Computed values

r2SCAN predicts that tetragonal LaCu2Al9 [I41/amd] has a La 5d PDOS per atom integrated over occupied states of 2.3, an occupied La 5d band centre relative to E_F of -2.69 eV, a La 4f PDOS per atom integrated over occupied states of 0.2, an occupied La 4f band centre relative to E_F of -1.19 eV, a Cu 3d PDOS per atom integrated over occupied states of 9.7 and an occupied Cu 3d band centre relative to E_F of -4.30 eV. r2SCAN gives orthorhombic PrNiGe2 [Cmcm] a Ge 4p PDOS per atom integrated over occupied states of 2.8 and an occupied Ge 4p band centre relative to E_F of -3.23 eV. r2SCAN gives tetragonal Mg3HfZn4 [I4/mmm] a cell volume per atom of 17.3 Å3/atom. r2SCAN+U gives LaCrReO6 [P-31c] an effective hole mass parallel to the ab plane of 17 m0 and a hole eff. mass (c direction) of 9.5 m0. r2SCAN predicts that tetragonal Rb2RhBr2F4 [I4/mmm] has an energy above the convex hull of 44 meV per atom, a cohesive energy (E_coh) of 3.45 eV per atom and a density of 4.20 g cm⁻³. r2SCAN+rVV10 predicts that Y5SiTe4 [I4/m] has an Y 4d projected DOS at the Fermi level (states/eV per Y atom) of 0.81, a Si 3p projected DOS at the Fermi level (states/eV per Si atom) of 0.083, a Te 5s projected DOS at the Fermi level (states/eV per Te atom) of 0.005 and a Te 5p projected DOS at the Fermi level (states/eV per Te atom) of 0.076. r2SCAN gives ScCu6Au6 [Immm] a maximum ρλ over the transport axes of 15.8 ×10⁻¹⁶ Ω m². r2SCAN predicts that tetragonal TiMnPd14 [P4/mmm] has an average QTAIM charge of Ti of 1.62 e, an average QTAIM charge of Mn of 0.99 e and an average QTAIM charge of Pd of -0.19 e. r2SCAN gives tetragonal Ti2Bi [I4/mmm] an average QTAIM charge of Ti of 0.68 e and an average QTAIM charge of Bi of -1.37 e. r2SCAN predicts that tetragonal TaNbIr6 [P4/mmm] has an elastic modulus c11 of 678 GPa, an elastic modulus c12 of 133 GPa, an elastic modulus c13 of 229 GPa, an elastic modulus c33 of 579 GPa, an elastic modulus c44 of 271 GPa and an elastic modulus c66 of 174 GPa. r2SCAN gives monoclinic CaGaTaO5 [C2/c] an electron effective mass of 0.88 m0. r2SCAN gives rhombohedral Li4TbY3S8 [R-3m] an electron DOS effective mass of 1.2 m0, an electron effective density of states (Nc) at 300 K of 3.4e+19 cm⁻³, an energy separation between the two lowest conduction bands of 0.00 eV, an effective hole mass of 0.97 m0, a DOS effective mass m*_DOS (holes) of 2.7 m0 and an effective density of states in the valence band at 300 K of 1.1e+20 cm⁻³. r2SCAN gives tetragonal YbPd5Al2 [I4/mmm] a calculated E_g^SOC of 0.00 eV. r2SCAN predicts that Ba6Ag5Ge [Immm] has a mean interband ε″ (800–2500 nm) of 23. r2SCAN shifted to the HSE06 gap gives Fe2SiS4 [Pnma] a n_∞ of 2.58, a clamped-ion dielectric permittivity ε(∞) of 6.67, a RI at 589 nm of 2.82, a long-wavelength birefringence of 0.068, a Δn at 589 nm of 0.034 and a lowest photon energy with direct absorption coefficient α_dir ≥ 1 μm⁻¹ of 2.32 eV. r2SCAN shifted to the HSE06 gap gives orthorhombic Ra2Sc2O5 [Pbam] a lowest photon energy with direct absorption coefficient α_dir ≥ 1 μm⁻¹ of 4.64 eV, a calculated excess of the optical onset over the energy gap of 0.63 eV, a lowest photon energy with direct absorption coefficient α_dir ≥ 10 μm⁻¹ of 5.20 eV, an α_dir(589 nm) of 0.00 per μm and a η_max of an ideal 0.5 μm thick solar cell (direct transitions only) of 0.0 %.